{"compound": "HfBiSb", "space_group": "P4/nmm", "system": "1 + 1 superlattice", "method": "r²SCAN", "elastic stiffness coefficient c44 [GPa]": 19.11, "Poisson's ratio νH in the Hill approximation": 0.330, "polycrystalline longitudinal sound velocity [km s⁻¹]": 3.415, "transverse sound velocity vt of the polycrystalline aggregate [km s⁻¹]": 1.719, "elastic-constant Debye temperature TD [K]": 193.8}
{"compound": "Zr₄MnFe₃", "space_group": "P4/mmm", "method": "MACE-MPA-0 (machine-learned potential)", "elastic stiffness coefficient c44 [GPa]": 43.24, "ω_max(Γ) of the simulation cell [cm^-1]": 232.5, "Poisson's ratio νH in the Hill approximation": 0.305, "polycrystalline longitudinal sound velocity [km s⁻¹]": 5.178, "transverse sound velocity vt of the polycrystalline aggregate [km s⁻¹]": 2.741, "elastic-constant Debye temperature TD [K]": 361.1}
{"compound": "MgZnC₂N₄", "space_group": "R-3m", "system": "(1+1) SL", "method": "PET-OMAD-S (machine-learned potential)", "elastic stiffness coefficient c44 [GPa]": 2.45, "Poisson's ratio νH in the Hill approximation": 0.404}
{"compound": "CaPd₂GeSi", "space_group": "I4mm", "method": "MACE-MPA-0 (machine-learned potential)", "elastic stiffness coefficient c44 [GPa]": 36.74, "Poisson's ratio νH in the Hill approximation": 0.337, "polycrystalline longitudinal sound velocity [km s⁻¹]": 4.526, "transverse sound velocity vt of the polycrystalline aggregate [km s⁻¹]": 2.242, "elastic-constant Debye temperature TD [K]": 284.1}
{"compound": "FeIr₂Co", "space_group": "P4/mmm", "method": "r²SCAN+rVV10", "remark": "doubtful", "elastic stiffness coefficient c44 [GPa]": 147.2, "ω_max(Γ) of the simulation cell [cm^-1]": 250.0, "orbital moment m_orb of the most strongly magnetic element [Bohr magnetons]": 0.068, "Poisson's ratio νH in the Hill approximation": 0.261, "polycrystalline longitudinal sound velocity [km s⁻¹]": 4.387, "transverse sound velocity vt of the polycrystalline aggregate [km s⁻¹]": 2.496}
{"compound": "Y₄C₂SeS", "space_group": "R3m", "system": "(1+1) SL", "method": "PET-OMat-S+D3(BJ) (machine-learned potential)", "elastic stiffness coefficient c44 [GPa]": 52.93, "Poisson's ratio νH in the Hill approximation": 0.243, "polycrystalline longitudinal sound velocity [km s⁻¹]": 5.946, "transverse sound velocity vt of the polycrystalline aggregate [km s⁻¹]": 3.463, "elastic-constant Debye temperature TD [K]": 427.4}
{"compound": "Y₂MoO₂", "space_group": "I4/mmm", "method": "SevenNet-0 (machine-learned potential)", "elastic stiffness coefficient c44 [GPa]": 3.29, "ω_max(Γ) of the simulation cell [cm^-1]": 466.9, "Poisson's ratio νH in the Hill approximation": 0.384, "polycrystalline longitudinal sound velocity [km s⁻¹]": 4.104, "transverse sound velocity vt of the polycrystalline aggregate [km s⁻¹]": 1.778, "elastic-constant Debye temperature TD [K]": 220.5}
{"compound": "Ca2Ni3CuSiGe", "space_group": "P3m1", "system": "1 + 1 superlattice", "method": "SevenNet-0 (machine-learned potential)", "elastic stiffness coefficient c44 [GPa]": 15.55, "ω_max(Γ) of the simulation cell [cm^-1]": 347.1, "Poisson's ratio νH in the Hill approximation": 0.296, "polycrystalline longitudinal sound velocity [km s⁻¹]": 4.628, "transverse sound velocity vt of the polycrystalline aggregate [km s⁻¹]": 2.492, "elastic-constant Debye temperature TD [K]": 317.7}
{"compound": "Ti₂Fe₂Ni₂GaAl", "space_group": "P-4m2", "method": "SevenNet-0 (machine-learned potential)", "elastic stiffness coefficient c44 [GPa]": 18.98, "ω_max(Γ) of the simulation cell [cm^-1]": 303.8, "Poisson's ratio νH in the Hill approximation": 0.447, "polycrystalline longitudinal sound velocity [km s⁻¹]": 5.492, "transverse sound velocity vt of the polycrystalline aggregate [km s⁻¹]": 1.704, "elastic-constant Debye temperature TD [K]": 248.7}
{"compound": "SrMg₂CuIn", "space_group": "I4mm", "method": "MACE-MPA-0 (machine-learned potential)", "elastic stiffness coefficient c44 [GPa]": 23.15, "ω_max(Γ) of the simulation cell [cm^-1]": 210.9, "Poisson's ratio νH in the Hill approximation": 0.324, "polycrystalline longitudinal sound velocity [km s⁻¹]": 3.588, "transverse sound velocity vt of the polycrystalline aggregate [km s⁻¹]": 1.830, "elastic-constant Debye temperature TD [K]": 207.2}
{"compound": "Y₃ZrIr₂Rh₂", "space_group": "P4/mmm", "system": "(4+4) SL", "method": "PET-OMAD-S (machine-learned potential)", "elastic stiffness coefficient c44 [GPa]": 47.72, "Poisson's ratio νH in the Hill approximation": 0.366, "polycrystalline longitudinal sound velocity [km s⁻¹]": 4.189, "transverse sound velocity vt of the polycrystalline aggregate [km s⁻¹]": 1.926, "elastic-constant Debye temperature TD [K]": 242.7}
{"compound": "SrMg₂InO", "space_group": "P4/mmm", "method": "MACE-MPA-0 (machine-learned potential)", "elastic stiffness coefficient c44 [GPa]": 38.10, "ω_max(Γ) of the simulation cell [cm^-1]": 267.8, "Poisson's ratio νH in the Hill approximation": 0.305}
{"compound": "Y₂RuZnB", "space_group": "P4/mmm", "method": "MACE-MPA-0 (machine-learned potential)", "elastic stiffness coefficient c44 [GPa]": 13.81, "ω_max(Γ) of the simulation cell [cm^-1]": 552.1, "Poisson's ratio νH in the Hill approximation": 0.328, "polycrystalline longitudinal sound velocity [km s⁻¹]": 4.517, "transverse sound velocity vt of the polycrystalline aggregate [km s⁻¹]": 2.285, "elastic-constant Debye temperature TD [K]": 278.9}
{"compound": "BaPb₂", "space_group": "P-3m1", "method": "PBEsol", "elastic stiffness coefficient c44 [GPa]": 25.63, "Poisson's ratio νH in the Hill approximation": 0.287, "polycrystalline longitudinal sound velocity [km s⁻¹]": 2.575, "transverse sound velocity vt of the polycrystalline aggregate [km s⁻¹]": 1.408, "elastic-constant Debye temperature TD [K]": 141.0}
{"compound": "LaPtCuZn₂", "space_group": "P4/nmm", "method": "PET-OMAD-S (machine-learned potential)", "remark": "doubtful: it relaxed to a cell whose proportions differ from the given one's by over 8%", "elastic stiffness coefficient c44 [GPa]": 14.00, "ω_max(Γ) of the simulation cell [cm^-1]": 203.6, "Poisson's ratio νH in the Hill approximation": 0.437, "polycrystalline longitudinal sound velocity [km s⁻¹]": 3.332, "transverse sound velocity vt of the polycrystalline aggregate [km s⁻¹]": 1.117, "elastic-constant Debye temperature TD [K]": 143.5}
{"compound": "TiNbAl₂", "space_group": "P4/mmm", "system": "(2+2) SL", "method": "HSE06", "elastic stiffness coefficient c44 [GPa]": 120.2}